{"formula": "AlB2N2P", "sg": "Cm", "case": "+1% biaxial strain in the (001) plane", "xc": "r2SCAN+D3(BJ)", "longest P bond length in the first coordination shell [angstrom]": 2.035, "strain perpendicular to the (001) plane [%]": -0.415}